Task: estimate the PBEsol result for FeB-type MnB (space group Pnma) (+4.5% biaxial strain in the (001) plane).
Answer: distance from Mn to its farthest first-shell neighbor 2.236 angstrom and lattice strain perpendicular to the (001) planes -2.400 %